[r²SCAN] MgInF5 (space group C2/c): Mg root mean square displacement (1D RMSD) at 298 K = 0.079 Å, In root mean square displacement (1D RMSD) at 298 K = 0.075 Å, F root mean square displacement (1D RMSD) at 298 K = 0.121 Å
[r2SCAN+rVV10] Cu2(OH)3Cl (space group P21/m, #11): Cu root mean square displacement (1D RMSD) at 298 K = 0.100 Å, O root mean square displacement (1D RMSD) at 298 K = 0.101 Å, H root mean square displacement (1D RMSD) at 298 K = 0.166 Å, Cl root mean square displacement (1D RMSD) at 298 K = 0.131 Å
[r2SCAN+rVV10] Ca5Al2Sb6 (space group Pbam, #55): Ca root mean square displacement (1D RMSD) at 298 K = 0.110 Å, Al root mean square displacement (1D RMSD) at 298 K = 0.106 Å, Sb root mean square displacement (1D RMSD) at 298 K = 0.101 Å
[r²SCAN] Li5TcO6 (space group C2/m, #12): Li root mean square displacement (1D RMSD) at 298 K = 0.116 Å, Tc root mean square displacement (1D RMSD) at 298 K = 0.061 Å, O root mean square displacement (1D RMSD) at 298 K = 0.077 Å
[r2SCAN+rVV10] Li(O2)4 (space group P2/m): Li root mean square displacement (1D RMSD) at 298 K = 0.169 Å, O root mean square displacement (1D RMSD) at 298 K = 0.169 Å
[r²SCAN] Rb2Tl2PdO6 (space group C2/m, #12): Rb root mean square displacement (1D RMSD) at 298 K = 0.130 Å, Tl root mean square displacement (1D RMSD) at 298 K = 0.084 Å, Pd root mean square displacement (1D RMSD) at 298 K = 0.070 Å, O root mean square displacement (1D RMSD) at 298 K = 0.091 Å
[r²SCAN] RaZnAsF (space group P4/nmm): Ra root mean square displacement (1D RMSD) at 298 K = 0.096 Å, Zn root mean square displacement (1D RMSD) at 298 K = 0.111 Å, As root mean square displacement (1D RMSD) at 298 K = 0.096 Å, F root mean square displacement (1D RMSD) at 298 K = 0.113 Å
[r2SCAN+rVV10] Ga2SbP (space group P-4m2, #115): Ga root mean square displacement (1D RMSD) at 298 K = 0.095 Å, Sb root mean square displacement (1D RMSD) at 298 K = 0.089 Å, P root mean square displacement (1D RMSD) at 298 K = 0.087 Å